Calculated properties

glassy InGaZnO4, O atom (bonded to 3 Ga; 3.84 Å from the defect) at an O vacancy holding one H (charge +1; as H on metal; the missing O was bonded to 2 Ga and 1 Zn; nearest metals Ga at 1.8 Å, Zn at 2.0 Å, Ga at 2.8 Å, Zn at 3.2 Å and In at 3.3 Å)
functional: LAK on r2SCAN geometries
remark: such values missed their lab check; a learned potential made the glass
¹⁷O NMR quadrupolar coupling parameter C_Q: 5.50 MHz

a-InGaZnO (In:Ga:Zn = 1:3:6), O atom (bonded to 1 In, 1 Ga and 1 Zn; to 1 In, 1 Ga and 2 Zn without the defect; 3.86 Å from the defect) at interstitial H (charge -1; as a hydroxyl; nearest metals Zn at 2.4 Å, Zn at 2.5 Å, Zn at 2.6 Å, Ga at 2.6 Å and Zn at 3.0 Å)
functional: r²SCAN
remark: such values missed their lab check; a learned potential made the glass; metals trap two of the electrons, and in HSE06 such forms are almost never as stable as charge +1; includes a lasting rearrangement of the glass
¹⁷O NMR quadrupolar coupling parameter C_Q: -3.73 MHz
EFG asymmetry parameter η: 0.28

a-InGaZnO (In:Ga:Zn = 2:2:1), O atom (bonded to 1 In, 1 Ga and 2 Zn at 1.90 to 2.22 Å), defect-free quenched configuration #7
functional: r2SCAN with semicore states
remark: such values missed their lab check; a learned potential made the glass
¹⁷O NMR quadrupolar coupling parameter C_Q: 1.22 MHz

a-InGaZnO (In:Ga:Zn = 4:2:3), O atom (bonded to 2 In and 1 Ga at 1.81 to 2.08 Å), defect-free quenched configuration #1
functional: LAK on r2SCAN geometries
remark: such values missed their lab check; a learned potential made the glass
¹⁷O NMR quadrupolar coupling parameter C_Q: 4.65 MHz

amorphous In-Ga oxide (In:Ga = 1:5), O atom (bonded to 1 In and 2 Ga; to 2 In and 2 Ga without the defect; 2.40 Å from the defect) at an O vacancy holding two H (charge +2; as one H on metal and a hydroxyl; the missing O was bonded to 1 In and 3 Ga; nearest metals Ga at 1.9 Å, Ga at 2.2 Å, Ga at 2.3 Å, In at 2.5 Å and Ga at 3.6 Å)
functional: HSE06 on r2SCAN geometries
remark: such values missed their lab check; a learned potential made the glass; the sign means little, as η is near 1
¹⁷O NMR quadrupolar coupling parameter C_Q: -3.36 MHz

glassy In2O3, O atom (bonded to 4 In at 2.07 to 2.21 Å), defect-free quenched configuration #3
functional: LAK on r2SCAN geometries
remark: such values missed their lab check; a learned potential made the glass; the sign means little, as η is near 1
¹⁷O NMR quadrupolar coupling parameter C_Q: -2.57 MHz

a-GaZnO (Ga:Zn = 1:2), O atom (bonded to 1 Ga and 3 Zn; 3.15 Å from the defect) at interstitial H (charge -1; as H on metal; nearest metals Zn at 1.7 Å, Zn at 1.7 Å, Zn at 2.8 Å, Ga at 2.8 Å and Zn at 3.1 Å)
functional: LAK on r2SCAN geometries
remark: such values missed their lab check; a learned potential made the glass; usually not the lowest form at this charge; the sign means little, as η is near 1
¹⁷O NMR quadrupolar coupling parameter C_Q: 2.65 MHz

a-InGaZnO (In:Ga:Zn = 1:1:4), O atom (bonded to 2 In and 1 Zn at 1.93 to 2.12 Å), defect-free quenched configuration #1
functional: r2SCAN with semicore states
remark: such values missed their lab check; a learned potential made the glass
¹⁷O NMR quadrupolar coupling parameter C_Q: 4.60 MHz

a-InZnO (In:Zn = 1:3), O atom (bonded to 1 In and 3 Zn; 3.45 Å from the defect) at an O vacancy holding one H (charge -1; as H on metal; the missing O was bonded to 1 In and 3 Zn; nearest metals Zn at 1.5 Å, Zn at 1.7 Å, Zn at 1.8 Å, Zn at 2.6 Å and Zn at 2.9 Å)
functional: LAK on r2SCAN geometries
remark: such values missed their lab check; a learned potential made the glass; metals trap two of the electrons, and in HSE06 such forms are almost never as stable as charge +1
¹⁷O NMR quadrupolar coupling parameter C_Q: -3.36 MHz

a-GaZnO (Ga:Zn = 1:1), O atom (bonded to 2 Ga and 2 Zn; 2.92 Å from the defect) at an O vacancy holding one H (charge +1; as H on metal; the missing O was bonded to 1 Ga and 3 Zn; nearest metals Zn at 1.7 Å, Zn at 1.8 Å, Zn at 2.6 Å, Ga at 3.2 Å and Ga at 3.2 Å)
functional: r²SCAN
remark: such values missed their lab check; a learned potential made the glass; includes a lasting rearrangement of the glass
¹⁷O NMR quadrupolar coupling parameter C_Q: 2.45 MHz
EFG asymmetry parameter η: 0.32

a-InGaZnO (In:Ga:Zn = 1:1:2), O atom (bonded to 2 Ga and 1 Zn at 1.85 to 1.94 Å), defect-free quenched configuration #3
functional: LAK on r2SCAN geometries
remark: such values missed their lab check; a learned potential made the glass
¹⁷O NMR quadrupolar coupling parameter C_Q: 4.31 MHz

a-InGaZnO (In:Ga:Zn = 3:1:2), O atom (bonded to 2 Ga and 1 Zn at 1.83 to 1.94 Å) (the lower in coupling of 2 such), defect-free quenched configuration #4
functional: HSE06 on r2SCAN geometries
remark: such values missed their lab check; a learned potential made the glass
¹⁷O NMR quadrupolar coupling parameter C_Q: 5.06 MHz

a-InGaZnO (In:Ga:Zn = 3:1:1), O atom (bonded to 3 In; to 4 In without the defect; 1.74 Å from the defect) at an O vacancy (charge +2; the missing O was bonded to 3 In; nearest metals In at 2.2 Å, In at 2.2 Å, In at 2.7 Å, In at 3.4 Å and In at 3.6 Å)
functional: LAK on r2SCAN geometries
remark: such values missed their lab check; a learned potential made the glass; includes a lasting rearrangement of the glass
¹⁷O NMR quadrupolar coupling parameter C_Q: 5.74 MHz

glassy Ga2O3, O atom (bonded to 3 Ga; 3.24 Å from the defect) at interstitial H (charge +1; as a hydroxyl; nearest metals Ga at 2.3 Å, Ga at 2.4 Å, Ga at 2.4 Å, Ga at 2.8 Å and Ga at 3.0 Å)
functional: LAK on r2SCAN geometries
remark: such values missed their lab check; a learned potential made the glass
¹⁷O NMR quadrupolar coupling parameter C_Q: 5.57 MHz

amorphous In-Ga-Zn oxide (In:Ga:Zn = 2:3:1), O atom (bonded to 1 In, 1 Ga and 1 Zn; 3.39 Å from the defect) at interstitial H (charge -1; as a hydroxyl; nearest metals Ga at 2.5 Å, Ga at 2.7 Å, In at 2.8 Å, In at 3.0 Å and Ga at 3.2 Å)
functional: HSE06 on r2SCAN geometries
remark: such values missed their lab check; a learned potential made the glass; it may ionize in a larger cell; metals trap two of the electrons, and in HSE06 such forms are almost never as stable as charge +1
¹⁷O NMR quadrupolar coupling parameter C_Q: 3.69 MHz

a-InGaZnO (In:Ga:Zn = 1:2:1), O atom (bonded to 1 In, 2 Ga and 1 Zn; 3.04 Å from the defect) at interstitial H (charge +1; as a hydroxyl; nearest metals Ga at 2.4 Å, Ga at 2.4 Å, Zn at 2.4 Å, Ga at 2.7 Å and Zn at 2.9 Å)
functional: LAK on r2SCAN geometries
remark: such values missed their lab check; a learned potential made the glass
¹⁷O NMR quadrupolar coupling parameter C_Q: -1.64 MHz

a-InGaZnO (In:Ga:Zn = 5:1:3), O atom (bonded to 2 In and 1 Ga at 1.88 to 2.21 Å), defect-free quenched configuration #2
functional: r2SCAN with semicore states
remark: such values missed their lab check; a learned potential made the glass
¹⁷O NMR quadrupolar coupling parameter C_Q: 4.19 MHz

a-InGaO (In:Ga = 3:1), O atom (bonded to 3 In; 2.95 Å from the defect) at interstitial H (charge +1; as a hydroxyl; nearest metals Ga at 2.5 Å, In at 2.7 Å, Ga at 2.9 Å, Ga at 3.2 Å and In at 3.2 Å)
functional: LAK on r2SCAN geometries
remark: such values missed their lab check; a learned potential made the glass
¹⁷O NMR quadrupolar coupling parameter C_Q: 3.49 MHz

a-InGaZnO (In:Ga:Zn = 1:3:2), O atom (bonded to 1 In and 2 Ga; 3.16 Å from the defect) at interstitial H (charge +1; as a hydroxyl; nearest metals Ga at 2.3 Å, Zn at 2.4 Å, Zn at 2.7 Å, Zn at 2.7 Å and Ga at 3.2 Å)
functional: HSE06 on r2SCAN geometries
remark: such values missed their lab check; a learned potential made the glass
¹⁷O NMR quadrupolar coupling parameter C_Q: 4.98 MHz

a-InZnO (In:Zn = 1:5), O atom (bonded to 2 In and 2 Zn; 2.74 Å from the defect) at an O vacancy (charge +2; the missing O was bonded to 3 In and 2 Zn; nearest metals In at 2.5 Å, In at 2.5 Å, Zn at 2.5 Å, In at 2.6 Å and Zn at 2.7 Å)
functional: HSE06 on r2SCAN geometries
remark: such values missed their lab check; a learned potential made the glass
¹⁷O NMR quadrupolar coupling parameter C_Q: 4.07 MHz

a-GaZnO (Ga:Zn = 1:5), O atom (bonded to 4 Zn; 3.13 Å from the defect) at an O vacancy holding two H (charge 0; as two H on metals; the missing O was bonded to 4 Zn; nearest metals Zn at 1.7 Å, Zn at 1.8 Å, Zn at 2.8 Å, Zn at 2.9 Å and Zn at 3.7 Å)
functional: LAK on r2SCAN geometries
remark: such values missed their lab check; a learned potential made the glass
¹⁷O NMR quadrupolar coupling parameter C_Q: 1.74 MHz

a-InGaO (In:Ga = 1:2), O atom (bonded to 2 In and 1 Ga; 3.87 Å from the defect) at an O vacancy (charge 0; the missing O was bonded to 1 In and 2 Ga; nearest metals Ga at 1.6 Å, Ga at 1.8 Å, In at 2.2 Å, Ga at 3.2 Å and Ga at 3.5 Å)
functional: r²SCAN
remark: such values missed their lab check; a learned potential made the glass
¹⁷O NMR quadrupolar coupling parameter C_Q: 5.88 MHz
EFG asymmetry parameter η: 0.51

amorphous In-Ga-Zn oxide (In:Ga:Zn = 2:1:1), O atom (neighbours Zn at 1.96 Å (which has 4 O), Zn at 1.98 Å (4 O), In at 2.25 Å (5 O), In at 2.29 Å (6 O); 2.46 Å from the defect) at interstitial H (charge -1; as H on metal; nearest metals Zn at 1.6 Å, In at 2.1 Å, Ga at 2.7 Å, Zn at 2.8 Å and In at 3.2 Å)
functional: r²SCAN
remark: such values missed their lab check; a learned potential made the glass; usually not the lowest form at this charge
¹⁷O NMR quadrupolar coupling parameter C_Q: 4.64 MHz
EFG asymmetry parameter η: 0.77

amorphous In-Zn oxide (In:Zn = 1:1), O atom (bonded to 2 In and 2 Zn; 2.85 Å from the defect) at interstitial H (charge +1; as a hydroxyl; nearest metals Zn at 2.2 Å, Zn at 2.3 Å, In at 2.4 Å, Zn at 2.8 Å and In at 2.9 Å)
functional: LAK on r2SCAN geometries
remark: such values missed their lab check; a learned potential made the glass; the sign means little, as η is near 1
¹⁷O NMR quadrupolar coupling parameter C_Q: 1.10 MHz

amorphous Ga-Zn oxide (Ga:Zn = 5:1), O atom (bonded to 2 Ga and 1 Zn; to 1 Ga and 2 Zn without the defect; 3.41 Å from the defect) at interstitial H (charge -1; as a hydroxyl; nearest metals Ga at 2.4 Å, Ga at 2.4 Å, Zn at 2.9 Å, Ga at 2.9 Å and Ga at 3.3 Å)
functional: LAK on r2SCAN geometries
remark: such values missed their lab check; a learned potential made the glass; metals trap two of the electrons, and in HSE06 such forms are almost never as stable as charge +1
¹⁷O NMR quadrupolar coupling parameter C_Q: 4.69 MHz